Within DFT (r2SCAN), niobium gallium carbide MAX phase in P63/mmc (+1.5% (0001) biaxial strain) is found to have a lowest Γ-point phonon frequency excluding acoustic modes (imaginary reported as negative) of 83.64 cm-1.
MgZnSn2Sb4 in I-4 (under 4.5 GPa) was studied in DFT-PBEsol, where its lowest Γ-point phonon frequency excluding acoustic modes (imaginary reported as negative) equals 12.44 cm-1.
Within DFT (LDA), TiRuAl2 in F-43m is found to have a lowest Γ-point phonon frequency excluding acoustic modes (imaginary reported as negative) of 192.5 cm-1.
BaLaZn2Ga2 in P-3m1 was studied in SevenNet-l3i5 (machine-learned potential), where its lowest Γ-point phonon frequency excluding acoustic modes (imaginary reported as negative) equals 46.55 cm-1.
Within rVV10, orthorhombic tin selenide in Pnma is found to have a lowest Γ-point phonon frequency excluding acoustic modes (imaginary reported as negative) of 23.89 cm-1.
Within rVV10, MoVSe4 in P-6m2 is found to have a lowest Γ-point phonon frequency excluding acoustic modes (imaginary reported as negative) of 22.96 cm-1.
open-framework silicon (Si24) (-0.8% strain applied along the [010] axis) was studied in hybrid DFT (HSE06), where its lowest Γ-point phonon frequency excluding acoustic modes (imaginary reported as negative) equals 60.64 cm-1.
Within DFT-PBEsol, Zn3Hg3Se5Te in P3m1 is found to have a lowest Γ-point phonon frequency excluding acoustic modes (imaginary reported as negative) of 16.58 cm-1.
Cu5Ag3 in Amm2 was studied in DFT (r2SCAN), where its lowest Γ-point phonon frequency excluding acoustic modes (imaginary reported as negative) equals 55.64 cm-1.
SrFe2SiP in I4mm (constrained to the CaFe2SiP lattice) was studied in MACE-MPA-0 (machine-learned potential), where its lowest Γ-point phonon frequency excluding acoustic modes (imaginary reported as negative) equals 164.7 cm-1.
BaMg4Ge2Si in P4/mmm was studied in DFT-PBEsol, where its lowest Γ-point phonon frequency excluding acoustic modes (imaginary reported as negative) equals 73.92 cm-1.
Within hybrid DFT (HSE06), Ti5Ir in Cmmm is found to have a lowest Γ-point phonon frequency excluding acoustic modes (imaginary reported as negative) of 86.01 cm-1.
PdCd in Pnma was studied in hybrid DFT (HSE06), where its lowest Γ-point phonon frequency excluding acoustic modes (imaginary reported as negative) equals 61.71 cm-1.
Within PET-OMat-S (machine-learned potential), Al2CS in P-4m2 is found to have a lowest Γ-point phonon frequency excluding acoustic modes (imaginary reported as negative) of 218.9 cm-1.
Within PET-MAD-S 1.6+D3(BJ) (machine-learned potential), SrGa2S2Se2 in Cccm is found to have a lowest Γ-point phonon frequency excluding acoustic modes (imaginary reported as negative) of 55.16 cm-1, an average lattice thermal conductivity at 300 K of 2.839 W m-1 K-1 and a lattice thermal conductivity (κxx + κyy + κzz)/3 at 300 K with one isotope per element of 2.882 W m-1 K-1.
Within DFT-PBEsol, In2Al3P3Sb2 in R3m is found to have a lowest Γ-point phonon frequency excluding acoustic modes (imaginary reported as negative) of 28.50 cm-1.